orthorhombic CrZrN2 [No. 62] by PBEsol+DMFT at 600 K -> magnetic ions' share of the states at the poorer edge of the gap by DMFT, taken as 0 if there is no gap or a wide band sets it 0.00 %